Computed values

formula & case & functional & remark & result \\
\hline
a Ga vacancy near the interface of Al2O3 on GaN(0001) & 0.8 Å into the GaN from interface 1, the Ga face, (0001), of GaN against Al2O3 & HISS & one site in one model; a metastable level in HSE06; a broken-symmetry spin state; the same calculation in HSE06 missed its lab check & ε(0/-1) − E_VBM, GaN 1.65 eV \\
α-cristobalite SiO2(101) with 4.9 single silanols per nm² & band of the rock of CH3 bonded to N (the 2nd highest in wavenumber of 3 such; 3 modes per cell) at the reacting site after the step B-O-H* + Hf(NMe2)4 → B-O-Hf(NMe2)3* + HNMe2 (earlier: BCl3 binds at O-H and loses Cl as HCl, then H2O replaces the grafted group's Cl with OH, releasing HCl (twice)), 1.6 nm² cell & r2SCAN+rVV10 & not checked against measurements; the product may have lower forms & infrared intensity per cell for polarization perpendicular to the surface 1.9 km/mol \\
hydroxylated α-Al2O3 substrate, (0001) face, bridging OH site density 15.3 nm⁻² & reaction O-AlBr2* + H2O → O-AlBr(OH)* + HBr (co-reactant's ligand exchange; following O-H* + AlBr3 → O-AlBr2* + HBr; the grafted Al is bonded to one O and two OH of the surface), cell cross-section 1.37 nm² parallel to the surface & ωB97M-V//r2SCAN+rVV10 & not checked against measurements; other bonds change too & overall reaction energy, from separated reactants to separated products 0.22 eV; energy change from separated reactants to products still adsorbed on the surface -0.36 eV; ΔE_des of the gaseous product 0.58 eV \\
the aqueous cleavage of the Si-N bond of SiF3-NHSi(CH3)3 (a cluster model of SiCN) by H3PO4 & 3 further explicit waters, etchant at 1 mol/L, an alternative to the lowest path found, associative path & LC-ωPBE-D3(BJ)/SMD//B3LYP-D4 & this method missed its lab check; rough, as a constrained structure stands in for a saddle; ωB97M-V's Si-N barriers are far below those from measured etch rates & maximum Gibbs energy rise from the reactants or any minimum to a later transition state at 25 °C 70.2 kJ mol⁻¹ \\